First-principles data

* clean InAs(111)B-2×2, reaction H2S(g) → SH* + H* (dissociative adsorption) at two atoms of one trimer (bare As and bare As), 1.92 nm² cell: RPBE//r²SCAN+rVV10 (remark: not checked against measurements) adsorption energy prior to reaction, negative for binding 0.16 eV
* perovskite polymorph of SrTiO<sub>3</sub>, (110) layer biaxially strained by 0%, R3c space group, pseudocubic a axis no longer than b: r²SCAN+rVV10 (remark: not checked against measurements; functionals disagree on how polar it is; its symmetry isn't settled; omits the quantum motion that keeps real SrTiO3 non-polar) mean polar off-centring of titanium along the a axis 0.034 Å, average Ti polar off-centering along b 0.035 Å, mean Ti polar displacement ⟨u<sub>c</sub>⟩ 0.032 Å